Computed values

Within rev-vdW-DF2//r²SCAN+rVV10, tetrakis(dimethylamido)hafnium adsorbed on a full inhibitor layer of methanesulfonic acid (bound by MeSO3H + OH* → CH3SO3* + H2O; 3.4 per nm²), less one molecule per cell, on amorphous SiO2 surface with an OH density of 4.1 nm⁻² (1.45 nm² periodic slab model) (remark: not checked against measurements; one patch of a glass that a learned potential made; the slab has a lower form) is found to have a non-dissociative adsorption energy (negative if bound) of -0.66 eV.